Simulation summary

At the r²SCAN level, CaZrSeO6 (P312, #149) (+1.6% isotropic strain within the (11-20) plane) shows a mean electron mass of 0.58 m_e.
According to MACE-MPA-0 (machine-learned potential), MnCr2SnSe6 (R3, #146) has a volume of 22.3 Å³/atom.
At the HSE12s level, C2H6Zn (P2_1/c, #14) (P = 4 GPa) shows a calculated smallest direct gap of 5.689 eV.
According to r²SCAN, Zr6MnSn2 (P-62m, #189) (P = 2 GPa) has a density of states within about 0.2 eV of the Fermi level of 1.026 states/eV per atom.
According to PBE0-1/3, CaGeC2O6 (R-3) (on the lattice of CaSnC2O6) has a calculated smallest direct gap of 6.604 eV and a median energy of the optical transitions of 10.57 eV.
According to r²SCAN+SOC, InAl2As2Sb (Cm, #8) (lattice fixed to that of InAl2P2Sb) has a hole mass (harmonic mean over directions) of 0.203 m_e.
At the PBEsol level, H8NC3Cl (P2_1/c, #14) shows a static permittivity of 4.1.
According to LDA, WC2 (R-3m, #166) (lattice fixed to that of WB2) has a calculated band gap of 0.00 eV.
At the SevenNet-l3i5 (machine-learned potential) level, TaVMn (Imma, #74) shows a volume of 14.3 Å³/atom.
According to PET-OMAD-S+D3(BJ) (machine-learned potential), ZnHfN2 (P3m1, #156) has an elastic constant C44 of 41.05 GPa, a Poisson's ratio (Hill average) of 0.328, a longitudinal speed of sound in a polycrystal of 5.687 km/s, a transverse speed of sound in a polycrystal of 2.880 km/s and an elastic Debye temperature of 424.5 K.
At the PBEsol+DMFT level, MnFe5Pt2 (Pmmm) shows a largest lasting moment of a d shell in the paramagnet of 3.660 μB and a largest instantaneous moment of a d shell of 3.806 μB.
According to PET-MAD-S 1.6 (machine-learned potential), FrKAlAgCl6 (F-43m) (remark: without LO-TO splitting) has a top optical phonon of 311 cm-1.